Within r²SCAN, an In atom (neighbours O at 2.05, 2.07, 2.10, 2.28 and 2.48 Å; nearest metal Zn at 3.26 Å; 3.89 Å from the defect) at an O vacancy (charge +1; the missing O was bonded to 1 Ga and 3 Zn; nearest metals Zn at 1.8 Å, Zn at 1.9 Å, Zn at 2.6 Å, Ga at 3.0 Å and In at 3.4 Å) in amorphous form of InGaZnO4 (remark: not checked against measurements; a learned potential made the glass; this method's Ga and In couplings were 30 to 70% too small in two measured radicals; the isotropic part lacks core polarization; this form is never the stable one in HSE06) is found to have an A_iso(¹¹⁵In) of 54.6 MHz, a ¹¹⁵In hyperfine coupling tensor principal component (smallest in magnitude) of 53.2 MHz, a middle eigenvalue of the In-115 hyperfine matrix (ordered by magnitude) of 54.2 MHz and a ¹¹⁵In hyperfine interaction along the principal axis of strongest coupling of 56.2 MHz.